LaFClI in R3m, No. 160, -0.75% (0001) biaxial strain
functional: PBEsol+D3
energy relative to the unstrained cell: 1.226 meV/atom
mean in-plane stress, positive in tension: -1.042 GPa

2H-YCuO2 in P6_3/mmc, No. 194, uniaxial strain ∥ [0001]: +1.6%, transverse dimensions constant
functional: r2SCAN+D3(BJ)-ATM
energy relative to the unstrained cell: 3.483 meV/atom
uniaxial stress, positive in tension: 4.545 GPa

CaCu4As2 in R-3m, No. 166, strained +2.25% in shear between [0001] and [1-100]
functional: PET-OMAD-S (machine-learned potential)
energy relative to the unstrained cell: 0.467 meV/atom
shear stress: 0.430 GPa

N in C2/c, No. 15, uniaxial strain ∥ [001]: +2%, transverse dimensions constant
functional: PET-OMAD-S+D3(BJ) (machine-learned potential)
remark: doubtful: it relaxed to a cell whose proportions differ from the given one's by over 8%
energy relative to the unstrained cell: 0.437 meV/atom
uniaxial stress, positive in tension: 0.079 GPa

Zn2SnSiAs4 in I-42m, No. 121, +0.8% (001) biaxial strain
functional: GGA-PBEsol
energy relative to the unstrained cell: 0.896 meV/atom
mean in-plane stress, positive in tension: 0.767 GPa

beta-BaZrF6, +3% (001) biaxial strain
functional: GGA-PBEsol
energy relative to the unstrained cell: 10.04 meV/atom
mean in-plane stress, positive in tension: 3.625 GPa

Ag3TiF7 in R3m, No. 160, +1% [11-20] uniaxial strain
functional: r2SCAN+rVV10
energy relative to the unstrained cell: 0.202 meV/atom
uniaxial stress, positive in tension: 0.498 GPa

zinc-blende InSb in F-43m, No. 216, uniaxial strain ∥ [110]: +2%, transverse dimensions constant
functional: GGA-PBEsol
energy relative to the unstrained cell: 3.060 meV/atom
uniaxial stress, positive in tension: 1.413 GPa